crystal  case  functional  remark  ε∞ (mean)
monoclinic (P21/c) HfO2 with La on 3.12% and Al on 3.12% of cation sites and compensating vacancies on 1.56% of O sites  stress-free, one quasi-random Hf30LaAlO63 cell  r²SCAN+rVV10  not checked against measurements  4.54
P42/nmc tetragonal Hf0.5Zr0.5O2:(La,F), La on 3.12% of cation sites, F on 1.56% of anion sites  stress-free, one quasi-random Zr16Hf15LaO63F cell  HSE06  not checked against measurements; the tetragonal cell is distorted, and is tetragonal only on average  4.50
t-phase Hf0.5Zr0.5O2 (P42/nmc) with 12.5% Er (cation-site basis) and 3.12% compensating O vacancies (O-site basis)  stress-free, one quasi-random Hf14Zr14Er4O62 cell  GGA-PBEsol  not checked against measurements  5.23
Hf0.5Zr0.5O2 in the tetragonal P42/nmc phase with 3.12% gallium and 3.12% tantalum substitution on the cation sublattice  stress-free, one quasi-random Hf15Zr15GaTaO64 cell  r²SCAN  not checked against measurements  4.90
monoclinic (P21/c) ZrO2 with Al on 12.5% and Si on 6.25% of cation sites and compensating vacancies on 3.12% of O sites  stress-free, one quasi-random Zr26Al4Si2O62 cell  LDA  not checked against measurements  4.92
cation–anion codoped Pca2₁ HfO2 (Sc on 12.5% of cation sites, F on 6.25% of anion sites)  stress-free, one quasi-random Hf28Sc4O60F4 cell  r²SCAN  not checked against measurements  4.56
polar Pca2₁ Hf0.5Zr0.5O2 with cation-site fractions of 3.12% In and 3.12% Ta  stress-free, one quasi-random Hf15Zr15InTaO64 cell  r²SCAN  not checked against measurements  4.89
monoclinic (P21/c) ZrO2 with Pb on 9.38% of the cation sites and compensating vacancies on 4.69% of the O sites  stress-free, one quasi-random Zr29Pb3O61 cell  r²SCAN  not checked against measurements  5.05